Formula, Space group, Case, Theory, Remark, Formation enthalpy [eV]
Ti2NbAl9, "C2/m, monoclinic", "Nb_Ti^×, 36-atom supercell, referenced to the pure elements", DFT-PBE, doubtful: it includes the strain energy of another functional's geometry, -0.11
ordered W0.5Mo0.5Se2, "P-6m2, hexagonal", "W_Se^× (next to 3 Mo), 24-atom supercell, referenced to the pure elements", PET-OMat-S (machine-learned potential), doubtful: it includes the strain energy of another functional's geometry, 5.40
SiGe, P3m1, "neutral H interstitial, 32-atom cell, Ge-rich", optB86b-vdW, doubtful: it includes the strain energy of another functional's geometry, 1.70
GaAl5N6, "P31m, trigonal", "V_N^× (site 3 of 3), 36-atom supercell, referenced to the pure elements", r2SCAN+rVV10, doubtful: it includes the strain energy of another functional's geometry, 6.08